{"formula": "asymmetric 85° grain boundary in hexagonal close-packed ruthenium with boundary planes (1 -1 0 1)/(-5 6 -1 -7)", "xc": "DFT-r2SCAN", "r_max of the interstitial voids (to the nearest nucleus) [Å]": 2.07}